DFT results

With DFT (r2SCAN), we obtain for K(001) surface (Im-3m, No. 229) (13.0 Å thin film) (remark: doubtful) a mean distance to the nearest neighbour of 4.596 Å, a distance between the film's outermost nuclei of 10.48 Å and a shortest distance between two atoms of 4.575 Å.
Calculations on the (110) surface of FeNi2 (I4/mmm) (8.9 Å film) with DFT (PBE) yield a mean distance to the nearest neighbour of 2.471 Å, a distance between the film's outermost nuclei of 7.128 Å and a shortest distance between two atoms of 2.457 Å.
With DFT (PBEsol), we obtain for tetragonal Fe2BaAs2(101) surface (3.7 Å thin film) (remark: doubtful) a mean distance to the nearest neighbour of 2.435 Å, a distance between the film's outermost nuclei of 3.105 Å and a shortest distance between two atoms of 2.235 Å.
With DFT (r2SCAN), we obtain for Ag3Pd(11-20) surface (P-6m2, No. 187) (7.0 Å thin film) a mean distance to the nearest neighbour of 2.761 Å, a distance between the film's outermost nuclei of 5.696 Å and a shortest distance between two atoms of 2.629 Å.
With DFT (PBE), we obtain for ordered Sc0.75In0.25N(11-20) surface (R-3m, No. 166) (4.9 Å thin film) a mean distance to the nearest neighbour of 2.188 Å, a distance between the film's outermost nuclei of 3.497 Å and a shortest distance between two atoms of 2.098 Å.
Calculations on CaBrCl(110) surface (P2/m, No. 10) (14.2 Å thin film) with DFT (r2SCAN) yield a mean distance to the nearest neighbour of 2.754 Å, a distance between the film's outermost nuclei of 12.90 Å and a shortest distance between two atoms of 2.649 Å.
With PBE+D3(BJ), we obtain for a two-dimensional (2D) nanosheet of In6TeSe2S3 (Cm, No. 8) (1 monolayer) a mean distance to the nearest neighbour of 2.618 Å, a height between the outermost atoms of 5.492 Å and a lattice constant a of 6.920 Å.
With DFT (PBE), we obtain for ordered Mg0.5Zn0.5O(11-20) surface (R3m, No. 160) (4.9 Å thin film) a mean distance to the nearest neighbour of 1.904 Å, a distance between the film's outermost nuclei of 3.263 Å and a shortest distance between two atoms of 1.861 Å.
With DFT (PBEsol), we obtain for the (10-10) surface of δ′-NbN (P63/mmc) (10.2 Å film) a mean distance to the nearest neighbour of 2.147 Å, a distance between the film's outermost nuclei of 9.001 Å and a shortest distance between two atoms of 2.113 Å.
Calculations on TiHfSi2C4(11-20) surface (P3m1, No. 156) (6.5 Å thin film) with DFT (PBE) yield a mean distance to the nearest neighbour of 1.894 Å, a distance between the film's outermost nuclei of 5.282 Å and a shortest distance between two atoms of 1.789 Å.
With DFT (PBE), we obtain for β-Ge3N4(0001) surface (P6_3/m, No. 176) (6.2 Å thin film) a mean distance to the nearest neighbour of 1.811 Å, a distance between the film's outermost nuclei of 5.328 Å and a shortest distance between two atoms of 1.761 Å.
With DFT (PBEsol), we obtain for Al4Ni3(001) surface (C2/m, No. 12) (13.5 Å thin film) a mean distance to the nearest neighbour of 2.379 Å, a distance between the film's outermost nuclei of 11.92 Å and a shortest distance between two atoms of 2.335 Å.
With DFT (PBEsol), we obtain for a two-dimensional (2D) nanosheet of Sn2Ge2TeSe3 a mean distance to the nearest neighbour of 2.638 Å, a height between the outermost atoms of 2.885 Å, a lattice constant a of 8.235 Å, a lattice constant b of 8.822 Å, a mean distance from Se to its 3 nearest neighbours of 2.693 Å and a mean distance from Te to its 3 nearest neighbours of 2.888 Å.
With DFT (PBE), we obtain for TiB(001) surface (Pnma, No. 62) (4.6 Å thin film) a mean distance to the nearest neighbour of 1.970 Å, a distance between the film's outermost nuclei of 3.335 Å and a shortest distance between two atoms of 1.753 Å.
Calculations on VScSi4(110) surface (F222, No. 22) (6.2 Å thin film) with DFT (PBEsol) yield a mean distance to the nearest neighbour of 2.475 Å, a distance between the film's outermost nuclei of 5.394 Å and a shortest distance between two atoms of 2.419 Å.
With DFT (PBEsol), we obtain for β-ZrSi(010) surface (Cmcm, No. 63) (14.8 Å thin film) a mean distance to the nearest neighbour of 2.623 Å, a distance between the film's outermost nuclei of 12.39 Å and a shortest distance between two atoms of 2.443 Å.
With PBE+D3(BJ), we obtain for a sheet of ScSbSe2Te (R3m) (1 layer) a mean distance to the nearest neighbour of 2.800 Å, a height between the outermost atoms of 6.680 Å and a lattice constant a of 4.005 Å.
Calculations on the (100) surface of Ni3Fe (I4/mmm) (7.0 Å film) with DFT (PBEsol) yield a mean distance to the nearest neighbour of 2.411 Å, a distance between the film's outermost nuclei of 5.157 Å and a shortest distance between two atoms of 2.403 Å.
Calculations on beta-CuCl(10-10) surface (6.4 Å thin film) with DFT (PBEsol) yield a mean distance to the nearest neighbour of 2.224 Å, a distance between the film's outermost nuclei of 4.625 Å and a shortest distance between two atoms of 2.217 Å.
With DFT (PBE), we obtain for Co4Fe(001) surface (Immm, No. 71) (12.6 Å thin film) a mean distance to the nearest neighbour of 2.433 Å, a distance between the film's outermost nuclei of 11.09 Å and a shortest distance between two atoms of 2.393 Å.
Calculations on the (11-20) surface of SnPbSi6 (R3m) (4.1 Å film) with DFT (PBE) yield a mean distance to the nearest neighbour of 2.464 Å, a distance between the film's outermost nuclei of 2.538 Å and a shortest distance between two atoms of 2.344 Å.
Calculations on Bi2Mg2Ca(0001) surface (P-3m1, No. 164) (22.8 Å thin film) with DFT (PBEsol) yield a mean distance to the nearest neighbour of 2.958 Å, a distance between the film's outermost nuclei of 20.32 Å and a shortest distance between two atoms of 2.810 Å.
With DFT (PBEsol), we obtain for ordered Sn0.25Ge0.75Te(010) surface (Cm, No. 8) (4.2 Å thin film) a mean distance to the nearest neighbour of 2.786 Å, a distance between the film's outermost nuclei of 2.313 Å and a shortest distance between two atoms of 2.761 Å.
Calculations on a two-dimensional (2D) nanosheet of GaIn2SeS3 (P3m1, No. 156) (1 monolayer) with r2SCAN+D3(BJ) yield a mean distance to the nearest neighbour of 2.452 Å, a height between the outermost atoms of 9.727 Å and a lattice constant a of 3.940 Å.
Calculations on WN(10-10) surface (P6_3mc, No. 186) (10.0 Å thin film) with DFT (PBEsol) yield a mean distance to the nearest neighbour of 1.986 Å, a distance between the film's outermost nuclei of 8.693 Å and a shortest distance between two atoms of 1.954 Å.
Calculations on a two-dimensional (2D) nanosheet of ordered WSe1.5S0.5 (Cm, No. 8) (2 monolayers) with PBE+D3(BJ) yield a mean distance to the nearest neighbour of 2.472 Å, a height between the outermost atoms of 9.768 Å and a mean spacing of the layers of 6.348 Å.
With DFT (r2SCAN), we obtain for InCl(001) surface (Cmcm, No. 63) (6.7 Å thin film) a mean distance to the nearest neighbour of 2.779 Å, a distance between the film's outermost nuclei of 4.218 Å and a shortest distance between two atoms of 2.679 Å.
Calculations on VNb2ScB4(010) surface (Amm2, No. 38) (5.0 Å thin film) with DFT (PBE) yield a mean distance to the nearest neighbour of 2.035 Å, a distance between the film's outermost nuclei of 3.737 Å and a shortest distance between two atoms of 1.732 Å.
With PBE+D3(BJ), we obtain for a sheet of BiScSe2Te (R3m) (2 layers) a mean distance to the nearest neighbour of 2.834 Å, a height between the outermost atoms of 16.56 Å and a mean spacing of the layers of 9.709 Å.
With DFT-LDA, we obtain for the (11-20) surface of Mg2CdZnO4 (P3m1) (6.6 Å film) a mean distance to the nearest neighbour of 1.918 Å, a distance between the film's outermost nuclei of 5.521 Å and a shortest distance between two atoms of 1.835 Å.
With PBE+D3(BJ), we obtain for a two-dimensional (2D) nanosheet of TaHfSe4 (C2/m, No. 12) (2 monolayers) a mean distance to the nearest neighbour of 2.614 Å, a height between the outermost atoms of 9.391 Å and a mean spacing of the layers of 6.104 Å.
With DFT (PBE), we obtain for the (11-20) surface of Ti2CN (R-3m) (6.1 Å film) a mean distance to the nearest neighbour of 2.009 Å, a distance between the film's outermost nuclei of 4.584 Å and a shortest distance between two atoms of 1.977 Å.